crystal  case  method  remark  ΔE(9→2), negative when favorable [eV]  fourth-layer segregation energy under a dimer row, referenced to the ninth layer, negative if favourable [eV]  energy change on moving the atom from the ninth to the sixth layer [eV]  segregation energy, layer 9 → top layer, referenced to ½ Cl<sub>2</sub> for the Cl released from that site, negative if favourable [eV]
chlorine-covered germanium (001) 2×1 surface  neutral S atom on Ge's site, periodic surface cell, 1.28 nm²  r2SCAN+rVV10  this method missed its lab check  -0.56  -0.07  -0.02  0.13